First-principles data

Q: What does HSE06-D3(BJ)//r2SCAN+rVV10 give for the etch step (*Si)2SiBr2 + Br(g) → (*Si)SiBr3 + *Si• (Br• breaking the Si-Si back bond; once the site has reacted with 1 Br2) on Si(100)-(2×1), with one Br on each dimer atom (1.18 nm² cell) (remark: this method missed its lab check on barriers; a barrierless path may exist; a lower path may exist; includes the strain of a crowded layer; its electronic state is in doubt; one ligand starts as a bridge to another atom; other bonds change too; semilocal DFT tends to lower or remove radicals' barriers; the saddle covers only part of the step)?
A: The activation energy from the adsorbed state is 0.68 eV.

Q: What does r2SCAN+rVV10 give for butanal adsorbed on amorphous Al2O3 with 7.2 OH per nm² (coverage 0.90 per nm², intact) (remark: one small patch, and a learned potential made the glass; the surface is metastable, as it has a lower form)?
A: The shortest adsorbate–surface O–Al distance is 1.99 Å, the largest C-O bond length change upon adsorption is 0.024 Å, the maximum change in C–C bond length upon adsorption is -0.021 Å and the largest C-H bond length change upon adsorption is -0.016 Å.

Q: What does optB88-vdW//r2SCAN+rVV10 give for trimethylgallium adsorbed on a full inhibitor layer of aniline (bound by aniline → C6H6N* + ½ H2; 2.6 per nm²), less one molecule per cell, on Mo (110), bare (1.54 nm² cell) (remark: not checked against measurements)?
A: The molecular adsorption energy (negative if bound) is -1.65 eV.

Task: estimate the rev-vdW-DF2 result for the reaction Ir(MeCp)(chd)* → Ir(cyclo[C(CH2)CHCHCHCH])(chd)* + H* on Ir(111) precovered with 5.0 O per nm² (1.61 nm² cell, chd: 1,3-cyclohexadiene) (remark: this method missed its lab check on clean surfaces' barriers; any barrier to entering the layer is left out).
Answer: Ea,app (from the gas-phase reactant) -0.59 eV